DFT results

Q: What does HSE06 on r2SCAN geometries give for an O atom (bonded to 1 Ga and 2 Zn; 3.42 Å from the defect) at interstitial H (charge +1; as a hydroxyl; nearest metals Zn at 2.3 Å, Ga at 2.4 Å, In at 2.5 Å, In at 2.8 Å and Zn at 3.0 Å) in a-InGaZnO4 model prepared by cooling at 3 K/ps (remark: such values missed their lab check; a learned potential made the glass; includes a lasting rearrangement of the glass)?
A: The quadrupole coupling C_Q of ¹⁷O is 3.49 MHz.